Calculated properties

We ran r2SCAN meta-GGA on MoFe₁₄Si in Cmmm and found that its electronic DOS at the Fermi energy is 0.60 per eV per atom.

We ran r2SCAN meta-GGA on Sc₆NiRu₅ in Immm and found that its electronic DOS at the Fermi energy is 0.54 per eV per atom.

When MnRu3 in Imm2 is calculated with r2SCAN meta-GGA, the electronic DOS at the Fermi energy is 0.78 per eV per atom.

When Sc₂Sn₃ in Fdd2 is calculated with r2SCAN meta-GGA, the electronic DOS at the Fermi energy is 0.51 per eV per atom.

We ran r2SCAN meta-GGA on Y₆AgAl₂ in Immm and found that its electronic DOS at the Fermi energy is 0.60 per eV per atom.

When LaRu2Al3 in Cmcm is calculated with r2SCAN meta-GGA, the electronic DOS at the Fermi energy is 0.64 per eV per atom.

When MgZn₅Al in Pnma is calculated with r2SCAN meta-GGA, the electronic DOS at the Fermi energy is 0.26 per eV per atom.

When Mg₂Al₃B₁₀ in P6/mmm is calculated with r2SCAN meta-GGA, the electronic DOS at the Fermi energy is 0.086 per eV per atom.

When CoInSn3 in C2/m is calculated with r2SCAN meta-GGA, the electronic DOS at the Fermi energy is 0.41 per eV per atom.

When Sr₂InBi₅ in I4/mmm is calculated with r2SCAN+rVV10, the electronic DOS at the Fermi energy is 0.57 per eV per atom.

We ran r2SCAN meta-GGA on La₄AgC in C2/c and found that its electronic DOS at the Fermi energy is 0.78 per eV per atom.

We ran r2SCAN meta-GGA on Mg12RhIn3 in P4/mmm and found that its electronic DOS at the Fermi energy is 0.41 per eV per atom.

We ran r2SCAN meta-GGA on LaFeGa₆ in P4/mmm and found that its electronic DOS at the Fermi energy is 0.34 per eV per atom.

When ordered YGa₁.₅Al₀.₅ in Fmmm is calculated with r2SCAN meta-GGA, the electronic DOS at the Fermi energy is 0.39 per eV per atom.

When LaYFe₂Ge₄ in Pm is calculated with r2SCAN meta-GGA, the electronic DOS at the Fermi energy is 0.39 per eV per atom.

When SrGa₆ in P4/mmm is calculated with r2SCAN meta-GGA, the electronic DOS at the Fermi energy is 0.30 per eV per atom.

When Hf₂Ga₂Al₃ in C2/m is calculated with r2SCAN meta-GGA, the electronic DOS at the Fermi energy is 0.26 per eV per atom.

We ran r2SCAN meta-GGA on LaMgGe in P4/nmm and found that its electronic DOS at the Fermi energy is 0.30 per eV per atom.

When Pd3Bi2P in Cmcm is calculated with r2SCAN meta-GGA, the electronic DOS at the Fermi energy is 0.54 per eV per atom.

We ran r2SCAN meta-GGA on MgFeW2N4 in P21/m and found that its electronic DOS at the Fermi energy is 0.084 per eV per atom.

When SrIrGeSi₂ in I4mm is calculated with r2SCAN meta-GGA, the electronic DOS at the Fermi energy is 0.35 per eV per atom.

We ran r2SCAN+rVV10 on YSnOSe₂ in P4/nmm and found that its electronic DOS at the Fermi energy is 0.12 per eV per atom.

When SrZn₂In₅ in Immm is calculated with r2SCAN meta-GGA, the electronic DOS at the Fermi energy is 0.35 per eV per atom.

When BaPdAuBi₂ in P2₁/m is calculated with r2SCAN+rVV10, the electronic DOS at the Fermi energy is 0.39 per eV per atom.

When ZnTe₅ in Cmmm is calculated with r2SCAN+rVV10, the electronic DOS at the Fermi energy is 0.37 per eV per atom.

When ScFe4B in P6/mmm is calculated with r2SCAN meta-GGA, the electronic DOS at the Fermi energy is 0.38 per eV per atom.

When Ho2FeC4 in Ibam is calculated with r2SCAN meta-GGA, the electronic DOS at the Fermi energy is 0.030 per eV per atom.

We ran r2SCAN meta-GGA on V₁₂ZnSn₃ in Pmmm and found that its electronic DOS at the Fermi energy is 0.54 per eV per atom.

We ran r2SCAN meta-GGA on Mg₂HfRh₄Ga in P4/mmm and found that its electronic DOS at the Fermi energy is 0.21 per eV per atom.

We ran r2SCAN meta-GGA on Mg₁₅Ga in P6̄m2 and found that its electronic DOS at the Fermi energy is 0.36 per eV per atom.

When ScCuAl in P6̄2m is calculated with r2SCAN meta-GGA, the electronic DOS at the Fermi energy is 0.37 per eV per atom.

When NbZnAl in Amm2 is calculated with r2SCAN meta-GGA, the electronic DOS at the Fermi energy is 0.22 per eV per atom.